Computed values

Crystal & System & Theory & Remark & Log10 of the net rate per site in s⁻¹, ignoring competing reactions (250 °C) & Log10 of the net rate per site in s⁻¹, ignoring competing reactions (400 °C) & Log10 of the net rate per site in s⁻¹, ignoring competing reactions (550 °C) \\
\hline
amorphous SiO2 with 4.1 OH per 100 Å² of surface & reaction O-H* + MoO2Cl2 → O-MoO2Cl* + HCl at a full inhibitor layer of bis(dimethylamino)dimethylsilane (bound by SiMe2(NMe2)2 + H* → SiC4H12N* + C2H7N; 2.1 per nm²), supercell area 1.45 nm², p_gas = 10 Pa & transition-state theory on optB88-vdW//r²SCAN+rVV10 & not checked against measurements; one patch of a glass that a learned potential made; the slab has a lower form; with estimated vibrations & -0.4 & -0.4 & -0.4 \\